Q: What does r²SCAN give for interstitial Mg (Mg_i) in zinc-blende Ge0.5Si0.5 [F-43m, no. 216]?
A: The volume occupied by a single inserted Mg atom is 11.1 Å3 and the net cell magnetic moment change ΔM for one added Mg atom is 0.00 μ_B.